First-principles data

We ran PBEsol on HSE06 geometries on a vacancy of O in monoclinic HfO2 (P21/c) (charge -1, spin 1/2, on the O site with 4 Hf at a mean 2.20 Å, about C1 symmetry, nucleus: Hf with 6 O at 2.05 to 2.25 Å, 3.39 Å from the atom with the most spin) (remark: hardly checked against measurements for such a metal; the orbital term is left out, and may be large; the isotropic part lacks core polarization) and found that its isotropic component of the ¹⁷⁷Hf hyperfine tensor is 35.0 MHz and its b(¹⁷⁷Hf) in A∥ = a + 2b is 3.63 MHz.